DFT results

Task: estimate the LAK result for Rb2LaNb2O7 (space group Cmcm) (r2SCAN-relaxed structure, c < b < a).
Answer: a-axis ρ₀λ figure of merit in the constant-mean-free-path approximation 293000 ×10⁻¹⁶ Ω m², resistivity–mean free path product for transport along b, constant-λ approximation 33.7 ×10⁻¹⁶ Ω m², ρλ along the c axis at constant λ 32.1 ×10⁻¹⁶ Ω m² and ρλ product (constant mean free path, from the direction-averaged conductivity) 49.3 ×10⁻¹⁶ Ω m²

Q: What does LAK + Boltzmann transport with a constant mean free path give for LaNi4Si (space group Cmmm) (geometry optimized at the r²SCAN level, axis convention c < a < b) (remark: not checked against measurements)?
A: The orbital MR (B ⊥ I, Bλ = 100 T nm, three-axis average) is 1.7 %, the orbital MR (B ⊥ I, Bλ = 1000 T nm, three-axis average) is 42 %, the three-axis-averaged longitudinal orbital magnetoresistance at Bλ = 100 T·nm is 1.0 % and the three-axis-averaged longitudinal orbital magnetoresistance at Bλ = 1000 T·nm is 25 %.